- MnRhAsO (Pmmn), ↑↓↑↓ spin order: DFT-PBEsol net magnetization 0.00 Bohr magnetons per atom
- Na2AuCoO4 (Pm), -1% biaxial strain in the (100) plane: DFT-PBEsol net magnetization 0.00 Bohr magnetons per atom
- CrAsS2 (C2/m): HSE12s net magnetization 0.00 Bohr magnetons per atom
- TiIrCoCu (F-43m): DFT-PBEsol net magnetization 0.12 Bohr magnetons per atom
- Sr4CuO5 (I4/m): DFT-PBEsol net magnetization 0.10 Bohr magnetons per atom
- Co3Pt5 (Pmm2): WC net magnetization 0.90 Bohr magnetons per atom
- Co2NiAl5 (R-3m): DFT (r2SCAN) net magnetization 0.47 Bohr magnetons per atom
- BiTl2FeO6 (P1), spin spiral with a rotation angle of 120°: hybrid DFT (HSE06) net magnetization 0.00 Bohr magnetons per atom
- CuAlF6 (P-3): SCAN+rVV10 net magnetization 0.16 Bohr magnetons per atom
- Ti4CoCu8Al3 (P4/mmm), +0.8% biaxial strain in the (001) plane: DFT (r2SCAN) net magnetization 0.32 Bohr magnetons per atom
- MnIrCoAl (P4222): GAM net magnetization 1.17 Bohr magnetons per atom
- HfFeSb (P63mc): hybrid DFT (HSE06) net magnetization 0.60 Bohr magnetons per atom